Simulation summary

* wurtzite SiC, initial structure: wurtzite: non-SCC DFTB (tight binding) (remark: doubtful: it includes the strain energy of another functional's geometry) energy relative to the P3m1 phase -722.8 meV per atom
* 2H-Si0.5Ge0.5: revPBE energy relative to the P3m1 phase 8.52 meV per atom